At the r2SCAN level, a Zn atom (neighbours O at 1.85, 1.90 and 1.93 Å; nearest metal Ga at 3.01 Å; 2.41 Å from the defect) at an O vacancy with one H 2.4 Å away (charge 0; as H on metal; the missing O was bonded to 2 In and 1 Zn; the metals nearest to the vacant site are In at 1.9 Å, In at 2.3 Å, Zn at 2.4 Å, In at 3.2 Å and Zn at 3.3 Å) in amorphous InGaZnO4 of low density (5.53 g/cm³) (remark: not checked against measurements; a learned potential made the glass; the isotropic part lacks core polarization; this form is never the stable one in HSE06) shows an isotropic ⁶⁷Zn hyperfine coupling of 1.8 MHz, a principal ⁶⁷Zn hyperfine value (smallest in size) of 0.1 MHz, a principal ⁶⁷Zn hyperfine value (middle in size) of 1.1 MHz and a principal ⁶⁷Zn hyperfine value (largest in size) of 4.3 MHz.
At the HSE06 on r2SCAN geometries level, a Zn atom (neighbours O at 2.05, 2.09, 2.09 and 2.21 Å; H at 1.89 Å; nearest metal Ga at 2.90 Å; 1.7 Å from the defect) at an O vacancy holding one H (charge 0; as H on metal; the missing O was bonded to 1 Ga and 2 Zn; nearest metals Zn at 1.7 Å, Ga at 1.8 Å, Zn at 2.1 Å, Zn at 3.1 Å and Zn at 3.2 Å) in amorphous mixed oxide of indium, gallium and zinc in the atomic proportions 1:1:4 (remark: not checked against measurements; a learned potential made the glass; it may ionize in a larger cell; the isotropic part lacks core polarization; this form is never the stable one in HSE06) shows an isotropic ⁶⁷Zn hyperfine coupling of 27.1 MHz, a principal ⁶⁷Zn hyperfine value (smallest in size) of 21.8 MHz, a principal ⁶⁷Zn hyperfine value (middle in size) of 23.4 MHz and a principal ⁶⁷Zn hyperfine value (largest in size) of 36.0 MHz.
At the HSE06 on r2SCAN geometries level, a Zn atom (neighbours O at 1.90, 1.93, 2.01 and 2.13 Å; nearest metal Ga at 2.96 Å; 6.19 Å from the defect) at an O vacancy holding one H (charge 0; as H on metal; the missing O was bonded to 1 In and 2 Ga; nearest metals Ga at 1.8 Å, Ga at 2.3 Å, Ga at 3.1 Å, In at 3.4 Å and Ga at 3.5 Å) in amorphous mixed oxide of indium, gallium and zinc in the atomic proportions 1:2:1 (remark: not checked against measurements; a learned potential made the glass; the isotropic part lacks core polarization; this form is never the stable one in HSE06) shows an isotropic ⁶⁷Zn hyperfine coupling of 11.4 MHz, a principal ⁶⁷Zn hyperfine value (smallest in size) of 10.4 MHz, a principal ⁶⁷Zn hyperfine value (middle in size) of 10.9 MHz and a principal ⁶⁷Zn hyperfine value (largest in size) of 12.9 MHz.